First-principles data

## IrPd2Te6 [P-31m], (10-10) surface, 6.2 Å film
MACE-MPA-0 (machine-learned potential) results
surface energy: 0.46 J/m2

## (110)-oriented Cs₂Ge₂Hg₃S₈ surface [P-1], film 8.0 angstroms in thickness
HSEsol results
remark: doubtful: it includes the strain energy of another functional's geometry
surface energy: 0.23 J/m2

## (110)-oriented MgZn₂Zr surface [Fm-3m], film 6.9 angstroms in thickness
PBEsol results
surface energy: 1.38 J/m2

## Sc3CoCu2 [P4/mmm], (101) surface, 9.0 Å film
r2SCAN results
surface energy: 1.85 J/m2

## (11-20)-oriented Al₃GaInP₅ surface [R3m], film 7.8 angstroms in thickness
PBEsol results
surface energy: 0.85 J/m2

## TlNiO3 [Pnma], (100) surface, 5.3 Å film
HSE06 results
remark: doubtful: it includes the strain energy of another functional's geometry
surface energy: 0.78 J/m2

## Cu3Ge [I4/mmm], (100) surface, 14.7 Å film
LDA results
remark: doubtful: it includes the strain energy of another functional's geometry
surface energy: 1.55 J/m2

## SrV₂O₆ (strontium metavanadate) [C2/c], (001) surface, film 11.2 angstroms in thickness
PBEsol results
surface energy: 0.41 J/m2

## (100)-oriented Ag₅Au₃ surface [I-4m2], film 6.1 angstroms in thickness
HISS results
remark: doubtful: it includes the strain energy of another functional's geometry
surface energy: 0.96 J/m2

## (001)-oriented AgGaOS surface [P2₁/c], film 11.6 angstroms in thickness
r2SCAN results
remark: doubtful: it includes the strain energy of another functional's geometry
surface energy: 0.52 J/m2

## Y3FeAg [P21/m], (010) surface, 5.7 Å film
HSE06 results
remark: doubtful: it includes the strain energy of another functional's geometry
surface energy: 0.96 J/m2

## (100)-oriented Rh₂Sn₂Sr surface [I4/mmm], film 4.4 angstroms in thickness
rev-vdW-DF2 results
remark: doubtful: it includes the strain energy of another functional's geometry
surface energy: 1.02 J/m2

## (100)-oriented In₂Sn₅ surface [Immm], film 8.5 angstroms in thickness
LDA results
remark: doubtful: it includes the strain energy of another functional's geometry
surface energy: 0.50 J/m2

## (110)-oriented Bi₂Br₂MgMnS₄ surface [C2/m], film 11.1 angstroms in thickness
HISS results
remark: not the ground state; doubtful: it includes the strain energy of another functional's geometry
surface energy: 0.34 J/m2

## (11-20)-oriented K₅P₂Rb surface [P3m1], film 5.7 angstroms in thickness
HISS results
remark: doubtful: it includes the strain energy of another functional's geometry
surface energy: 0.16 J/m2

## MgSc3In2 [P-3m1], (10-10) surface, 12.9 Å film
r2SCAN+D3(BJ) results
surface energy: 1.50 J/m2